Crystal  Space group  Functional  Calculated direct band gap [eV]
Sc2YAlN4  P3m1  GGA-PBEsol  1.674